Calculated properties

Calculations on a dilute Nb solute on Ru's site in RuO2 [P42/mnm] with r2SCAN yield a ΔH_sol at saturation of 0.28 eV and a change in volume on solute incorporation of 4.6 Å³ per solute atom.
With r2SCAN, we obtain for the (010) facet of Al6Co5Fe [Cmmm] (top layer Co2Al2, then FeCoAl2) an isotropic part of the surface stress tensor (positive for tension) of 1.1 N/m.
With r2SCAN+rVV10, we obtain for the random-alloy phase of GeSe0.5S1.5 [I-42d] a mean Ge–Se NN distance of 2.35 angstrom and a mean Ge–S NN distance of 2.23 angstrom.
With r2SCAN, we obtain for the (010) facet of orthorhombic yttrium molybdate [Pbcn] (top layer 2 O, then 2 O, Mo and 2 Mo, from the bulk band edges) an electron affinity χ of 5.35 eV.